HfZr₂S₃Te₃ (space group P1), point defect Cl(S) (next to 2 Hf and 1 Zr), substitution level 1/12 / rVV10 / electronic density of states near the Fermi level (within about 0.4 eV): 0.268 states/eV per atom
Pt3S2Se2Te2 (space group P3m1), As substituting for S (site 2 of 2), 1 in 8 / DFT (LDA) / electronic density of states near the Fermi level (within about 0.4 eV): 0.313 states/eV per atom
theta-Al₂O₃, point defect W(Al) (4-fold site), substitution level 1/12 / PBEsol0 / calculated occupied-unoccupied gap: 2.982 eV / total magnetization of the cell: 3 μB / highest spin moment of any atom: 2.271 μB
Pt4Cu5 (space group I4/mmm), (001) surface, 3.8 Å film / DFT-r2SCAN / surface formation energy: 1.99 J m⁻²
LaBiO₃ (010) (space group P2₁/c), 12.7 Å thick film / TASK (remark: doubtful: the cells may differ in a second way, such as a distortion that only some of them made, so their differences needn't come from the stated change) / calculated min. direct gap: 3.598 eV
NbMoS₃Se (space group Cm), two-dimensional crystal, 1-layer / HSE06+D3(BJ) (remark: doubtful: this k-mesh is coarse for a metal) / ionization potential (IP): 6.19 eV
Pt₂NiSi₄ (112̄0) (space group R3̄m), 9.4 Å thick film / DFT-r2SCAN / surface formation energy: 1.38 J m⁻²
Ag₃In (space group I4/mmm) / DFT (LDA) / electronic density of states near the Fermi level (within about 0.2 eV): 0.316 states/eV per atom / average Fermi velocity: 11.62 10⁵ m/s
ordered YHf₁.₅Ti₀.₅Rh₃ (space group I4mm) / DFT-PBEsol / mean atomic volume: 17.4 Å^3/atom
BaMgB₂O₅ (space group C2), point defect Rb(Ba), substitution level 1/6 / DSH / calculated largest energy gap near the Fermi level: 6.267 eV / calculated occupied-unoccupied gap: 1.349 eV / total magnetization of the cell: 1 μB / highest spin moment of any atom: 0.321 μB
La₂Fe₂P₂N (110) (space group C2/m), 3.5 Å thick film / DFT-HSE06 / calculated energy gap: 0.00 eV
ordered Mg₂IrGe₀.₅Si₀.₅ (space group P6̄m2), point defect Sb(Ge), substitution level 1/4 / PET-MAD-S 1.6 (machine-learned potential) / ΔE_sub: 0.38 eV
NiV₂Se₆ (space group C2/m), point defect Hf(V), substitution level 1/6 / HSE06+D3(BJ) / ΔE_sub: -1.42 eV
FePt₂Au, (112̄0) surface slab, about 8 Å thick, with lithium in place of the outermost gold / DFT-HSE06 / WF: 4.20 eV
CsAuClF2 (space group C2/m), (010) surface, 9.8 Å film / SCAN+rVV10 / calculated min. direct gap: 1.474 eV
ordered Na₀.₅Li₀.₅BeP (space group P3̄m1), point defect Na(Li)⁰, supercell size: 54 atoms, reference: pure elements / DFT-HSE06 (remark: doubtful: it includes the strain energy of another functional's geometry) / formation enthalpy: 0.55 eV
WAlO₄ (space group Cmmm) / DFT-PBEsol / electronic density of states near the Fermi level (within about 0.4 eV): 0.199 states/eV per atom
CdGaSbSe (space group R3m), (11-20) surface, 6.5 Å film / HISS+SOC / calculated energy gap: 1.63 eV
Ca₂Ag₆Zn (space group P3̄m1), point defect Cu(Ag), substitution level 1/18 / DFT-r2SCAN / length of lattice vector a: 5.827 Å / c-axis lattice parameter: 6.147 Å / average distance from the dopant site to its 10 nearest neighbors: 2.865 Å / volumetric strain based on volume per atom: -1.288 %
delta-Al₃Ni₂, point defect Pt(Al) (6-fold site), substitution level 1/18 / DFT-r2SCAN / ΔE_sub: 1.36 eV
SrI₂ (space group R3̄m), point defect Se(I) (site 2 of 2), substitution level 1/16 / DD-PBE0 / calculated largest energy gap near the Fermi level: 2.990 eV / calculated occupied-unoccupied gap: 2.920 eV / total magnetization of the cell: 1 μB / highest spin moment of any atom: 0.518 μB
weissbergite (TlSbS₂) (space group P1̄), (100)-oriented surface, 8.6 Å thick film / DFT-r2SCAN / ionization potential (IP): 5.22 eV
SrMgPdSi₂ (space group I4̄m2), point defect V(Pd)⁰, supercell size: 25 atoms, reference: pure elements / TM (remark: doubtful: it includes the strain energy of another functional's geometry) / formation enthalpy: 2.21 eV
Ti₆ZnAs₂ (101̄0) (space group P6̄2m), 11.9 Å thick film / HSE12s / electronic density of states near the Fermi level (within about 0.2 eV): 0.678 states/eV per atom